Simulation summary

r2SCAN with semicore states run on In2O3 (amorphous), In atom (bonded to 5 O at 2.01 to 2.26 Å), melt-quench model no. 3, without defects (remark: such values missed their lab check, which had only other elements; a learned potential made the glass) finished: quadrupole coupling C_Q of ¹¹⁵In = -243 MHz